Calculated properties

PtNi$_{5}$Sn$_{2}$ in I4/mmm, No. 139; GGA-PBEsol; E$_{form}$: -0.26 eV atom⁻¹
WRu2Cu in Fm-3m; PET-OMAD-S (machine-learned potential); E$_{form}$: 0.08 eV atom⁻¹
MoSi$_{2}$C$_{3}$ in Imm2, No. 44; SevenNet-0 (machine-learned potential); E$_{form}$: 0.07 eV atom⁻¹
SrCuSn in P6$_{3}$/mmc, No. 194; PET-OMAD-S (machine-learned potential); E$_{form}$: -0.39 eV atom⁻¹
AcLaLi4K2As4 in C2/m; SCAN+rVV10 (remark: doubtful: it includes the strain energy of another functional's geometry); E$_{form}$: -1.05 eV atom⁻¹
Nb$_{3}$SeS$_{8}$ in C2/m, No. 12; DFT-LDA (remark: doubtful: it includes the strain energy of another functional's geometry); E$_{form}$: -0.82 eV atom⁻¹
Zr$_{2}$CN in R$\bar{3}$m, No. 166; GGA-PBEsol; E$_{form}$: -1.49 eV atom⁻¹
NaLi$_{3}$Cl$_{3}$Br in Pm$\bar{3}$m, No. 221; r²SCAN; E$_{form}$: -1.99 eV atom⁻¹